monoclinic Ba2SiS4 [P21/m] | DFT (r2SCAN) | static k value 12.1